{"compound": "ordered Sc₀.₂₅Ga₀.₅Al₀.₂₅N", "space_group": "I4̄", "method": "DFT (PBEsol)", "E_form [eV atom⁻¹]": -1.05}
{"compound": "Ba₁₀CaLa", "space_group": "I4/mmm", "method": "AM05", "E_form [eV atom⁻¹]": 0.04}
{"compound": "Li2InGaSe4", "space_group": "I-4", "method": "MACE-MPA-0 (machine-learned potential)", "E_form [eV atom⁻¹]": -0.91}
{"compound": "Mg3HgS4", "space_group": "P-43m", "method": "DFT (PBEsol)", "E_form [eV atom⁻¹]": -1.11}
{"compound": "Rb2ZnF6", "space_group": "Fm-3m", "method": "r2SCAN meta-GGA", "E_form [eV atom⁻¹]": -2.19}
{"compound": "PtS₂Cl₂", "space_group": "C2/m", "method": "LAK", "remark": "doubtful: it includes the strain energy of another functional's geometry", "E_form [eV atom⁻¹]": -0.52}
{"compound": "TiBr₃ (titanium tribromide)", "space_group": "R3̄", "method": "r2SCAN meta-GGA", "remark": "doubtful: it includes the strain energy of another functional's geometry", "E_form [eV atom⁻¹]": -1.58, "observed": "formation enthalpy -551.9 kJ/mol, or -1.43 eV/atom (trigonal, 298 K)"}
{"compound": "Mn₂Ni₃Cu", "space_group": "P4/mmm", "method": "r2SCAN meta-GGA", "E_form [eV atom⁻¹]": -0.13}